Relaxed structures from a DFT study of EtSH adsorbed on hydroxylated α-Al2O3(0001), with 5.1 terminal OH and 5.1 bridging OH per nm²

They can include metastable forms and reference structures, such as a clean host or a free molecule. Learned potentials proposed many of the starting structures, and made any amorphous part.

A slab (Al56C2H34O98S), relaxed in r2SCAN+rVV10 with the first 56 atoms held:
191
Lattice="12.5758 0 0 -6.2879 10.891 0 0 0 33" pbc="T T F"
H 12.078 0.426 5.001
H 7.579 1.984 5.002
H 3.086 3.545 5.004
H -1.402 5.098 5.001
H 6.686 6.653 5.001
H 2.189 8.203 5
H -2.3 9.76 5
O 7.993 1.371 5.608
O 3.509 2.935 5.607
O -0.982 4.489 5.608
O 7.103 6.043 5.608
O 2.608 7.595 5.608
O -1.886 9.149 5.608
O 6.199 10.703 5.608
H 1.772 1.181 7.071
H 9.855 2.739 7.071
H 5.361 4.297 7.069
H 0.868 5.855 7.068
H -3.622 7.409 7.069
H 4.464 8.963 7.069
H -0.028 10.52 7.068
Al 7.934 1.521 7.303
Al 3.443 3.078 7.303
Al -1.048 4.633 7.303
Al 7.036 6.189 7.303
Al 2.545 7.744 7.303
Al -1.947 9.3 7.302
Al 6.138 10.855 7.303
O 1.209 1.086 7.858
O 9.293 2.642 7.858
O 4.803 4.198 7.859
O 0.311 5.755 7.858
O -4.18 7.31 7.858
O 3.904 8.866 7.857
O -0.588 10.422 7.856
O 10.981 0.625 8.012
O 3.784 1.529 8.037
O 6.489 2.181 8.012
O -0.707 3.085 8.038
O 1.997 3.737 8.011
O 7.378 4.64 8.038
O -2.493 5.293 8.012
O 2.887 6.196 8.038
O 5.591 6.848 8.012
O -1.605 7.752 8.038
O 1.1 8.405 8.012
O 6.479 9.307 8.038
O -3.392 9.96 8.012
O 1.988 10.864 8.038
Al 5.336 1.127 8.858
Al 0.845 2.683 8.858
Al 8.929 4.239 8.858
Al 4.438 5.795 8.858
Al -0.054 7.351 8.858
Al -4.545 8.906 8.858
Al 3.539 10.462 8.858
Al 2.732 0.521 9.202
Al 10.816 2.076 9.203
Al 6.327 3.631 9.205
Al 1.834 5.188 9.202
Al -2.657 6.743 9.202
Al 5.426 8.3 9.2
Al 0.935 9.858 9.204
O 4.306 0.082 10.097
O 6.749 0.553 10.137
O 9.605 0.964 10.144
O -0.185 1.634 10.094
O 2.258 2.103 10.13
O 5.119 2.519 10.147
O 7.896 3.19 10.104
O 10.337 3.659 10.129
O 0.627 4.076 10.137
O 3.408 4.744 10.101
O 5.846 5.214 10.128
O 8.708 5.63 10.14
O -1.085 6.302 10.097
O 1.355 6.772 10.126
O 4.216 7.187 10.137
O 6.998 7.858 10.093
O -3.135 8.327 10.123
O -0.275 8.745 10.139
O 2.504 9.418 10.098
O 4.946 9.883 10.124
O -4.766 10.3 10.136
Al 12.559 0.002 10.947
Al 7.17 6.228 10.95
Al 2.679 7.785 10.949
Al -1.814 9.342 10.947
Al 8.072 1.563 10.972
Al 3.58 3.114 10.961
Al -0.913 4.669 10.952
Al 5.411 1.035 11.468
Al 0.919 2.585 11.459
Al 8.995 4.145 11.467
Al 4.506 5.693 11.462
Al 0.014 7.253 11.461
Al -4.476 8.808 11.455
Al 3.602 10.369 11.46
O 8.358 0.078 12.294
O 11.22 0.487 12.281
O 1.091 0.954 12.317
O 3.873 1.629 12.286
O 6.728 2.05 12.322
O 9.17 2.509 12.324
O -0.618 3.183 12.263
O 2.241 3.597 12.29
O 4.682 4.064 12.335
O 7.451 4.736 12.278
O -2.253 5.157 12.291
O 0.19 5.622 12.316
O 2.966 6.293 12.27
O 5.826 6.713 12.281
O 8.268 7.182 12.31
O -1.525 7.843 12.276
O 1.336 8.269 12.285
O 3.775 8.738 12.309
O 6.56 9.406 12.265
O -3.153 9.82 12.275
O -0.706 10.293 12.319
Al 2.661 0.51 13.219
Al 10.748 2.064 13.207
Al 1.761 5.181 13.215
Al -2.74 6.737 13.228
Al 5.346 8.297 13.204
Al 0.862 9.854 13.229
Al 6.254 3.633 13.251
Al -0.834 4.578 13.547
Al 7.222 6.139 13.541
Al 2.737 7.689 13.542
Al -1.748 9.238 13.537
Al -6.231 10.796 13.543
Al 8.145 1.484 13.59
Al 3.649 3.022 13.566
O 6.99 0.421 14.436
O 9.699 1.049 14.399
O 2.495 1.968 14.418
O 5.197 2.617 14.427
O -1.983 3.502 14.372
O 0.712 4.166 14.378
O 6.07 5.095 14.412
O 8.762 5.74 14.355
O 1.585 6.635 14.398
O 4.288 7.294 14.361
O -2.899 8.195 14.4
O -0.206 8.84 14.376
O 5.191 9.744 14.39
O -4.687 10.39 14.377
O -0.309 1.495 14.544
O -2.129 10.836 14.51
O 7.829 3.088 14.627
O 3.278 4.621 14.564
O -1.212 6.142 14.605
O 6.864 7.732 14.551
O 2.369 9.277 14.554
Al 5.517 1.042 15.109
Al 1.039 2.617 15.112
Al 9.2 4.237 15.106
Al 4.624 5.76 15.118
Al 0.137 7.291 15.116
Al -4.347 8.842 15.111
Al 3.744 10.378 15.107
H 11.704 1.393 15.329
H 2.71 4.533 15.347
H 6.303 7.637 15.339
H -2.656 10.737 15.322
H -1.717 5.93 15.425
H 1.841 9.145 15.361
H 7.302 3.051 15.47
O 9.715 4.736 16.683
O 5.25 0.925 16.809
O 0.901 2.74 16.809
O 4.503 5.949 16.806
O 0.179 7.517 16.808
O -4.414 8.959 16.811
O 3.704 10.418 16.812
H -2.215 4.196 17.144
H 5.53 0.148 17.296
H 4.152 9.755 17.337
H 9.177 1.989 17.412
H 1.302 2.117 17.413
H 5.01 5.416 17.423
H 0.641 6.925 17.399
H -3.978 8.327 17.383
H 5.901 2.6 17.526
S 6.715 3.689 17.526
H 7.943 1.006 18.175
C 8.629 1.836 18.343
C 7.9 3.089 18.776
H 8.582 3.928 18.912
H 9.35 1.524 19.101
H 7.349 2.944 19.705

A slab (Al56C2H34O98S), relaxed in r2SCAN+rVV10 with the first 56 atoms held:
191
Lattice="12.5758 0 0 -6.2879 10.891 0 0 0 33" pbc="T T F"
H 12.078 0.426 5.001
H 7.579 1.984 5.002
H 3.086 3.545 5.004
H -1.402 5.098 5.001
H 6.686 6.653 5.001
H 2.189 8.203 5
H -2.3 9.76 5
O 7.993 1.371 5.608
O 3.509 2.935 5.607
O -0.982 4.489 5.608
O 7.103 6.043 5.608
O 2.608 7.595 5.608
O -1.886 9.149 5.608
O 6.199 10.703 5.608
H 1.772 1.181 7.071
H 9.855 2.739 7.071
H 5.361 4.297 7.069
H 0.868 5.855 7.068
H -3.622 7.409 7.069
H 4.464 8.963 7.069
H -0.028 10.52 7.068
Al 7.934 1.521 7.303
Al 3.443 3.078 7.303
Al -1.048 4.633 7.303
Al 7.036 6.189 7.303
Al 2.545 7.744 7.303
Al -1.947 9.3 7.302
Al 6.138 10.855 7.303
O 1.209 1.086 7.858
O 9.293 2.642 7.858
O 4.803 4.198 7.859
O 0.311 5.755 7.858
O -4.18 7.31 7.858
O 3.904 8.866 7.857
O -0.588 10.422 7.856
O 10.981 0.625 8.012
O 3.784 1.529 8.037
O 6.489 2.181 8.012
O -0.707 3.085 8.038
O 1.997 3.737 8.011
O 7.378 4.64 8.038
O -2.493 5.293 8.012
O 2.887 6.196 8.038
O 5.591 6.848 8.012
O -1.605 7.752 8.038
O 1.1 8.405 8.012
O 6.479 9.307 8.038
O -3.392 9.96 8.012
O 1.988 10.864 8.038
Al 5.336 1.127 8.858
Al 0.845 2.683 8.858
Al 8.929 4.239 8.858
Al 4.438 5.795 8.858
Al -0.054 7.351 8.858
Al -4.545 8.906 8.858
Al 3.539 10.462 8.858
Al 2.732 0.522 9.201
Al 10.816 2.078 9.201
Al 6.321 3.633 9.2
Al 1.834 5.189 9.205
Al -2.655 6.743 9.204
Al 5.426 8.299 9.201
Al 0.936 9.854 9.204
O 4.304 0.077 10.098
O 6.746 0.545 10.13
O 9.604 0.965 10.142
O -0.19 1.637 10.096
O 2.254 2.104 10.125
O 5.114 2.514 10.134
O 7.896 3.192 10.098
O 10.338 3.663 10.13
O 0.623 4.077 10.139
O 3.403 4.749 10.096
O 5.847 5.219 10.12
O 8.709 5.633 10.14
O -1.084 6.301 10.107
O 1.354 6.773 10.133
O 4.217 7.192 10.138
O 7 7.86 10.097
O -3.134 8.325 10.13
O -0.272 8.743 10.143
O 2.507 9.415 10.104
O 4.948 9.885 10.127
O -4.764 10.298 10.137
Al 12.561 0.007 10.944
Al 8.065 1.563 10.95
Al 7.166 6.227 10.949
Al 3.576 3.117 10.961
Al -0.906 4.672 10.963
Al 2.68 7.778 10.962
Al -1.809 9.336 10.951
Al 5.397 1.035 11.458
Al 0.916 2.594 11.462
Al 9 4.148 11.456
Al 4.495 5.699 11.461
Al 0.026 7.237 11.479
Al -4.478 8.811 11.458
Al 3.607 10.367 11.458
O 8.361 0.074 12.29
O 11.216 0.493 12.283
O 1.089 0.953 12.302
O 3.867 1.631 12.281
O 6.73 2.039 12.285
O 9.17 2.516 12.321
O -0.632 3.193 12.269
O 2.223 3.587 12.293
O 4.693 4.054 12.269
O 7.464 4.743 12.269
O -2.257 5.16 12.295
O 2.965 6.312 12.274
O 5.827 6.713 12.282
O 8.27 7.183 12.322
O -1.519 7.85 12.285
O 1.336 8.277 12.303
O 3.78 8.748 12.328
O 6.56 9.408 12.272
O -3.152 9.82 12.288
O -0.712 10.296 12.324
O 0.205 5.617 12.357
Al 2.66 0.523 13.203
Al 10.749 2.086 13.196
Al 6.237 3.634 13.186
Al -2.737 6.742 13.215
Al 5.35 8.294 13.216
Al 0.854 9.857 13.213
Al 1.813 5.153 13.329
Al 7.227 6.133 13.549
Al -6.229 10.816 13.534
Al 8.137 1.47 13.552
Al 3.631 3.068 13.568
Al -0.844 4.581 13.56
Al 2.749 7.688 13.558
Al -1.75 9.245 13.552
O 6.988 0.419 14.425
O 9.698 1.079 14.396
O 2.5 1.941 14.416
O 5.198 2.624 14.373
O -2.017 3.535 14.417
O 0.648 4.15 14.446
O 6.078 5.075 14.387
O 8.783 5.74 14.392
O 1.593 6.661 14.435
O 4.299 7.291 14.388
O -2.904 8.197 14.416
O -0.197 8.854 14.395
O 5.202 9.762 14.402
O -4.689 10.401 14.375
O -0.287 1.556 14.5
O 7.759 3.059 14.545
O 3.258 4.619 14.462
O -1.222 6.187 14.569
O 6.864 7.723 14.56
O 2.397 9.296 14.6
O -2.111 10.832 14.554
Al 4.56 5.673 15.049
Al 5.519 1.075 15.096
Al 9.096 4.181 15.099
Al 0.139 7.301 15.119
Al -4.363 8.852 15.106
Al 3.759 10.415 15.101
H 11.656 1.464 15.227
Al 1.126 2.648 15.201
H 7.139 3.006 15.291
H -1.803 6.105 15.341
H 6.278 7.593 15.324
H 1.787 9.203 15.349
H -2.685 10.742 15.332
H 2.648 4.23 15.815
O 2.156 3.646 16.509
O 5.374 1.241 16.798
O 8.991 4.285 16.809
O 4.593 5.759 16.773
O 0.083 7.411 16.829
O -4.438 9.033 16.806
O 3.888 10.623 16.818
H 2.86 3.172 16.972
H 11.966 0.742 17.149
H -1.199 3.419 17.09
H 5.26 5.275 17.259
H 5.679 0.573 17.411
S 0.4 1.623 17.412
H 9.039 3.525 17.386
H 0.649 6.855 17.364
H -4.028 8.417 17.411
H 4.137 9.871 17.359
C -0.669 3.016 17.955
H 0.036 3.772 18.301
H 10.266 1.811 18.674
C 10.944 2.583 19.042
H 10.356 3.445 19.367
H -1.101 2.185 19.908

A slab (Al56C2H34O98S), relaxed in r2SCAN+rVV10 with the first 56 atoms held:
191
Lattice="12.5758 0 0 -6.2879 10.891 0 0 0 33" pbc="T T F"
H 12.078 0.426 5.001
H 7.579 1.984 5.002
H 3.086 3.545 5.004
H -1.402 5.098 5.001
H 6.686 6.653 5.001
H 2.189 8.203 5
H -2.3 9.76 5
O 7.993 1.371 5.608
O 3.509 2.935 5.607
O -0.982 4.489 5.608
O 7.103 6.043 5.608
O 2.608 7.595 5.608
O -1.886 9.149 5.608
O 6.199 10.703 5.608
H 1.772 1.181 7.071
H 9.855 2.739 7.071
H 5.361 4.297 7.069
H 0.868 5.855 7.068
H -3.622 7.409 7.069
H 4.464 8.963 7.069
H -0.028 10.52 7.068
Al 7.934 1.521 7.303
Al 3.443 3.078 7.303
Al -1.048 4.633 7.303
Al 7.036 6.189 7.303
Al 2.545 7.744 7.303
Al -1.947 9.3 7.302
Al 6.138 10.855 7.303
O 1.209 1.086 7.858
O 9.293 2.642 7.858
O 4.803 4.198 7.859
O 0.311 5.755 7.858
O -4.18 7.31 7.858
O 3.904 8.866 7.857
O -0.588 10.422 7.856
O 10.981 0.625 8.012
O 3.784 1.529 8.037
O 6.489 2.181 8.012
O -0.707 3.085 8.038
O 1.997 3.737 8.011
O 7.378 4.64 8.038
O -2.493 5.293 8.012
O 2.887 6.196 8.038
O 5.591 6.848 8.012
O -1.605 7.752 8.038
O 1.1 8.405 8.012
O 6.479 9.307 8.038
O -3.392 9.96 8.012
O 1.988 10.864 8.038
Al 5.336 1.127 8.858
Al 0.845 2.683 8.858
Al 8.929 4.239 8.858
Al 4.438 5.795 8.858
Al -0.054 7.351 8.858
Al -4.545 8.906 8.858
Al 3.539 10.462 8.858
Al 2.731 0.52 9.202
Al 10.818 2.076 9.205
Al 6.326 3.632 9.203
Al 1.834 5.188 9.201
Al -2.659 6.744 9.201
Al 5.427 8.302 9.204
Al 0.935 9.856 9.201
O 4.306 0.078 10.095
O 6.747 0.548 10.128
O 9.61 0.964 10.144
O -0.188 1.635 10.101
O 2.253 2.104 10.127
O 5.118 2.521 10.137
O 7.899 3.189 10.101
O 10.338 3.659 10.129
O 0.623 4.075 10.14
O 3.407 4.746 10.096
O 5.848 5.217 10.129
O 8.708 5.632 10.14
O -1.087 6.303 10.096
O 1.355 6.77 10.123
O 4.217 7.188 10.139
O 6.997 7.86 10.1
O -3.138 8.327 10.127
O -0.275 8.743 10.137
O 2.509 9.416 10.095
O 4.951 9.887 10.134
O -4.766 10.299 10.142
Al 3.579 3.114 10.949
Al 2.677 7.786 10.947
Al 12.563 0.007 10.967
Al 8.071 1.558 10.959
Al -0.915 4.672 10.952
Al 7.172 6.228 10.955
Al -1.813 9.338 10.951
Al 5.411 1.028 11.459
Al 0.91 2.59 11.463
Al 8.998 4.137 11.464
Al 4.508 5.7 11.461
Al 0.013 7.253 11.457
Al -4.481 8.812 11.462
Al 3.613 10.37 11.466
O 8.36 0.073 12.277
O 11.22 0.493 12.311
O 1.085 0.957 12.317
O 3.874 1.627 12.261
O 6.732 2.043 12.288
O 9.175 2.509 12.335
O -0.632 3.181 12.279
O 2.239 3.602 12.289
O 4.683 4.069 12.317
O 7.46 4.739 12.277
O -2.259 5.156 12.287
O 0.184 5.625 12.312
O 2.968 6.289 12.276
O 5.829 6.714 12.291
O 8.269 7.181 12.32
O -1.526 7.85 12.273
O 1.337 8.262 12.274
O 3.785 8.736 12.314
O 6.561 9.413 12.289
O -3.152 9.822 12.283
O -0.708 10.289 12.318
Al 2.662 0.511 13.2
Al 6.255 3.626 13.216
Al 1.753 5.184 13.222
Al -2.736 6.74 13.217
Al 5.351 8.303 13.225
Al 0.865 9.844 13.219
Al 10.746 2.071 13.252
Al 3.659 3.023 13.542
Al -0.859 4.581 13.543
Al 2.745 7.686 13.537
Al -1.742 9.241 13.549
Al 8.14 1.461 13.56
Al 7.234 6.135 13.554
Al -6.234 10.821 13.579
O 6.982 0.412 14.411
O 9.683 1.051 14.412
O 2.514 1.951 14.371
O 5.203 2.613 14.377
O -2.006 3.535 14.418
O 0.686 4.181 14.362
O 6.08 5.081 14.405
O 8.785 5.732 14.381
O 1.595 6.638 14.401
O 4.29 7.288 14.377
O -2.9 8.194 14.405
O -0.198 8.834 14.38
O 5.192 9.758 14.43
O -4.678 10.397 14.383
O 2.36 9.285 14.495
O -0.277 1.528 14.608
O 7.769 3.06 14.563
O 3.28 4.595 14.59
O -1.218 6.177 14.553
O 6.869 7.727 14.571
O -2.107 10.833 14.551
Al 5.532 1.064 15.111
Al 1.102 2.656 15.084
Al 9.118 4.187 15.124
Al 4.631 5.739 15.114
Al 0.149 7.288 15.113
Al -4.345 8.849 15.115
Al 3.723 10.381 15.125
H 7.199 2.967 15.345
H -1.772 6.079 15.345
H 1.85 9.19 15.318
H -2.671 10.734 15.335
H 2.76 4.42 15.401
H 6.317 7.613 15.363
H -0.823 1.475 15.453
O 1.485 3.047 16.724
O 5.423 1.2 16.809
O 9.024 4.35 16.817
O 4.626 5.942 16.809
O 0.069 7.389 16.813
O -4.401 9.007 16.814
O 3.443 10.174 16.807
H 2.12 2.504 17.196
H 3.667 9.34 17.224
H 5.847 0.587 17.408
H 9.318 3.686 17.444
H 5.067 5.34 17.407
H 0.526 6.779 17.39
H -3.98 8.383 17.405
S 11.12 1.816 17.456
H -0.585 2.847 17.492
H 0.447 0.348 17.665
C -0.357 0.651 18.338
H 5.302 10.67 18.506
H 0.779 2.115 19.453
C 0.178 1.222 19.635
H 0.81 0.483 20.132
H -0.634 1.493 20.311
